First-principles data

| crystal | space group | experiment | method | remark | result |
|---|---|---|---|---|---|
| Ge5SiN8 | I-4 | - | revPBE+D3(BJ) | - | elastic modulus C13 147.8 GPa; elastic modulus C33 271.8 GPa; elastic modulus C44 162.1 GPa; isotropic Poisson ratio (VRH) 0.259; empirically estimated Vickers hardness 16.20 GPa |
| MoO₁₀TiV₂ | P4mm, no. 99 | - | PBE | - | elastic modulus C13 29.69 GPa; elastic modulus C33 22.39 GPa; elastic modulus C44 19.95 GPa; isotropic Poisson ratio (VRH) 0.244 |
| WMoSe2Te2 | P-6m2 | - | rev-vdW-DF2 | - | elastic modulus C13 12.27 GPa; elastic modulus C33 50.18 GPa; elastic modulus C44 19.29 GPa; isotropic Poisson ratio (VRH) 0.195 |
| C₂SiTi | R3m, no. 160 | - | PBE | - | elastic modulus C13 94.81 GPa; elastic modulus C33 359.4 GPa; elastic modulus C44 29.51 GPa; isotropic Poisson ratio (VRH) 0.331; polycrystalline P-wave velocity 8.817 km/s; polycrystalline shear wave velocity 4.427 km/s |
| SeTeZn₂ | P3m1, no. 156 | - | PW91 | - | elastic modulus C13 27.16 GPa; elastic modulus C33 87.40 GPa; elastic modulus C44 16.03 GPa |
| Br₃Cl₃Cs₂Ti | R3m, no. 160 | - | r2SCAN+rVV10 | - | elastic modulus C13 8.20 GPa; elastic modulus C33 29.59 GPa; elastic modulus C44 7.36 GPa |
| AuCoHf₂Sn₂ | R3m, no. 160 | - | PBEsol | - | elastic modulus C13 89.49 GPa; elastic modulus C33 238.2 GPa; elastic modulus C44 73.40 GPa |
| Ag₂Li | P3̄m1, no. 164 | - | PBEsol | - | elastic modulus C13 37.59 GPa; elastic modulus C33 125.3 GPa; elastic modulus C44 21.17 GPa |
| BrClHf₂N₂ | R3m, no. 160 | - | PBE+D3(BJ) | - | elastic modulus C13 15.64 GPa; elastic modulus C33 46.16 GPa; elastic modulus C44 9.92 GPa; isotropic Poisson ratio (VRH) 0.301 |
| BiLi₂NbO₆ | R3̄, no. 148 | - | PBE | - | elastic modulus C13 84.00 GPa; elastic modulus C33 191.0 GPa; elastic modulus C44 86.12 GPa; isotropic Poisson ratio (VRH) 0.241; polycrystalline P-wave velocity 6.070 km/s; polycrystalline shear wave velocity 3.545 km/s |
| B₂Ga₂InP₅ | I4̄m2, no. 119 | - | PBEsol | - | elastic modulus C13 69.48 GPa; elastic modulus C33 195.3 GPa; elastic modulus C44 76.34 GPa; isotropic Poisson ratio (VRH) 0.245; empirically estimated Vickers hardness 9.558 GPa; polycrystalline P-wave velocity 6.716 km/s |
| scandium aluminate (ScAlO₃) | R3c, no. 161 | ScAlO3 (perovskite, Pnma): longitudinal speed of sound 10.08 km/s (isotropic aggregate value), transverse speed of sound 5.72 km/s (isotropic aggregate) | PBE | - | elastic modulus C13 90.33 GPa; elastic modulus C33 249.3 GPa; elastic modulus C44 95.57 GPa; isotropic Poisson ratio (VRH) 0.268; polycrystalline P-wave velocity 8.846 km/s; polycrystalline shear wave velocity 4.978 km/s |
| ILiO₄ | I4₁/a, no. 88 | - | PBEsol+D3 | doubtful: it relaxed to a cell whose proportions differ from the given one's by over 8% | elastic modulus C13 26.81 GPa; elastic modulus C33 56.91 GPa; elastic modulus C44 6.66 GPa; isotropic Poisson ratio (VRH) 0.386 |
| Sc2Ga3AlN6 | P3m1 | - | PBEsol | - | elastic modulus C13 96.57 GPa; elastic modulus C33 480.2 GPa; elastic modulus C44 111.2 GPa; isotropic Poisson ratio (VRH) 0.253 |
| BiSbSe₂Te | R3m, no. 160 | - | PBE+D3(BJ) | - | elastic modulus C13 26.32 GPa; elastic modulus C33 47.75 GPa; elastic modulus C44 33.13 GPa |
| CdHgS₅Zn₃ | R3m, no. 160 | - | PBEsol | - | elastic modulus C13 48.10 GPa; elastic modulus C33 130.6 GPa; elastic modulus C44 21.16 GPa |